DFT results

Crystal & System & Method & Remark & Mean ICOHP in the starting surface of the indium–arsenic back bonds that remain intact, surface In subsequently bonded to 1 added Cl [eV] & Back-bond strength as mean ICOHP after modification, intact In–As bonds of surface In bonded to 1 added Cl [eV] \\
\hline
initially bare In0.5Ga0.5As(110), after adsorbing 2.7 Cl per nm² & 1.46 nm² cell & r2SCAN+rVV10 & a rebuilt layer, which a real surface needn't reach; from a provisional projection; the alloy is an ordered stand-in & -4.23 & -4.60 \\